Simulation summary

At the r2SCAN meta-GGA level, Dy$_2$Mo$_3$Si$_4$(001) surface (P2$_1$/c, No. 14) (half a layer of Mo termination above Dy) shows an outer atoms move out from slab middle (Mo) of -0.31 Å. At the r2SCAN meta-GGA level, Sc$_4$Ir$_2$Cu(01$\bar{1}$2) surface (R$\bar{3}$m, No. 166) (Cu termination above 2 Sc and, on the other side, 2 Sc termination above 2 Ir) shows a mean surface energy of 1.38 J/m² and a mean tensile surface stress averaged over directions of 2.8 N/m.